{"formula": "clean p(2×2)-reconstructed Si(100) surface with asymmetric (buckled) dimers after uptake of 1.7 F atoms/nm²", "case": "removal of one surface atom as SiF(g), surface area of 1.18 nm² per cell", "xc": "r2SCAN+rVV10", "remark": "not checked against measurements; an upper bound", "minimum removal energy over the sites sampled, any ligands coming from the surface [eV]": 5.83}
{"formula": "Si0.5Ge0.5(100)-(2×1), with one Cl on each dimer atom, after adsorbing 13.1 O per nm²", "case": "removal of one surface atom as GeCl(g), 1.23 nm² cell", "xc": "HSE06//r2SCAN+rVV10", "remark": "not checked against measurements; a rebuilt layer, which a real surface needn't reach; an upper bound; its electronic state is in doubt; one random arrangement of the alloy", "minimum removal energy over the sites sampled, any ligands coming from the surface [eV]": 4.89}
{"formula": "HCl-treated amorphous InGaZnO4 (bare before treatment, 12.0 HCl/nm² adsorbed)", "case": "removal of one surface atom as GaCl3(g), surface area of 1.16 nm² per cell", "xc": "RPBE//r2SCAN+rVV10", "remark": "not checked against measurements; a rebuilt layer, which a real surface needn't reach; an upper bound; one patch of a glass that a learned potential made", "minimum removal energy over the sites sampled, any ligands coming from the surface [eV]": 1.54}
{"formula": "rearranged form of bare C54-TiSi2(001), after adsorbing 7.7 Cl per nm²", "case": "removal of one surface atom as TiCl4(g), surface area of 1.57 nm² per cell", "xc": "RPBE//r2SCAN+rVV10", "remark": "not checked against measurements; a rebuilt layer, which a real surface needn't reach; an upper bound", "minimum removal energy over the sites sampled, any ligands coming from the surface [eV]": -1.36}
{"formula": "hydroxylated α-Al2O3(0001) with 15.3 bridge-bonded OH per nm², in which 15.3 OH per nm² have been substituted by Cl", "case": "removal of one surface atom as AlCl3(g), surface area of 1.37 nm² per cell", "xc": "HSE06//r2SCAN+rVV10", "remark": "not checked against measurements; a rebuilt layer, which a real surface needn't reach; an upper bound", "minimum removal energy over the sites sampled, any ligands coming from the surface [eV]": 0.51}
{"formula": "OH-covered anatase TiO2(001) with 4.7 nm⁻² on-top OH, after one-for-one Cl-for-OH exchange of 4.7 OH nm⁻²", "case": "removal of one surface atom as TiCl4(g), surface area of 1.28 nm² per cell", "xc": "RPBE//r2SCAN+rVV10", "remark": "not checked against measurements; an upper bound", "minimum removal energy over the sites sampled, any ligands coming from the surface [eV]": 2.13}
{"formula": "rearranged form of amorphous SiO2 with OH, after adsorbing 5.5 HCl per nm²", "case": "removal of one surface atom as SiCl4(g), 1.45 nm² cell", "xc": "r2SCAN+rVV10", "remark": "not checked against measurements; a rebuilt layer, which a real surface needn't reach; an upper bound; one patch of a glass that a learned potential made", "minimum removal energy over the sites sampled, any ligands coming from the surface [eV]": 2.26}
{"formula": "initially bare InP(110) surface at HF coverage of 8.2 nm⁻²", "case": "removal of one surface atom as In(g), surface area of 1.47 nm² per cell", "xc": "rev-vdW-DF2//r2SCAN+rVV10", "remark": "not checked against measurements; a rebuilt layer, which a real surface needn't reach; an upper bound", "minimum removal energy over the sites sampled, any ligands coming from the surface [eV]": 4.25}